Computed values

Q: What does WC give for the Mg-Y-Rh-Zn compound Mg3Y3Rh2Zn (space group P-62m)?
A: The density of states N(E) averaged over approximately E_F ± 0.2 eV is 0.627 states/eV per atom.